Within PET-OMat-S+D3(BJ) (machine-learned potential), a sheet of HfZr2Se6 in P-31m (2 layers) is found to have a cleavage energy E_cl of 0.46 J/m².
BiSbSe2Te in R3m, rhombohedral was studied in SevenNet-0+D3(BJ) (machine-learned potential), where its V/N equals 28.9 Å^3/atom.
Within PBEsol, Al2Ni intermetallic in P-3m1, trigonal is found to have a density of electronic states g(E) within roughly 0.2 eV on either side of the Fermi level of 0.383 states/eV per atom and a Fermi-surface average of v_F of 6.331 10⁵ m/s.
Within HSE06@PBE, a (010) film of ZrSiN2F2 (about 7 Å thick (on the ordered crystal's own axes), with Br for the outermost F) is found to have a valence band maximum below the vacuum level of 6.63 eV.
Within HSE06@PBE, a sheet of antimony trisulfide (Sb2S3) in C2/m, monoclinic (1 layer) is found to have a valence band maximum below the vacuum level of 6.51 eV.
Within r²SCAN, Pt2Si3 (platinum silicide) in P63/mmc, hexagonal is found to have a density of electronic states g(E) within roughly 0.2 eV on either side of the Fermi level of 0.251 states/eV per atom.
The (110) face of chalcopyrite SnBeP2 (3.8 Å film) was studied in PBE, where its valence band maximum below the vacuum level equals 5.30 eV.
The (010) face of LiCoF4 (lithium cobalt fluoride) in P21/c, monoclinic (9.6 Å film) was studied in PBE+U (remark: not the ground state), where its valence band maximum below the vacuum level equals 8.80 eV.